| Crystal | Case | Method | Remark | Result |
|---|---|---|---|---|
| (110)-oriented Si surface capped with H atoms | reaction CH3(g) + H* → CH4(g) (abstraction by a radical) at a surface Si atom, 1.25 nm² cell | HSE06-D3(BJ)//r2SCAN+rVV10 with a CCSD(T) cluster correction | not checked against measurements | E_ads before reaction (negative = bound) -0.10 eV; ΔE_rxn (separated reactants → separated products) -1.21 eV; ΔE (separated reactants → adsorbed products, before desorption) -1.32 eV; desorption energy of the gaseous byproduct 0.11 eV |
| α-cristobalite SiO2(101) with 4.9 Q3 silanols (single Si-OH) per nm² | reaction O-H* + SiMe3(OMe) → O-SiMe2(OMe)* + CH4 (first ligand exchange), 1.63 nm² cell | r2SCAN+rVV10 | not checked against measurements | reactant adsorption energy (negative if bound) -0.81 eV; ΔE_rxn from the separated reactants to the separated products -1.90 eV; reaction energy ΔE, separated reactants → adsorbed products (before desorption) -2.08 eV; desorption energy E_des (gaseous product) 0.18 eV |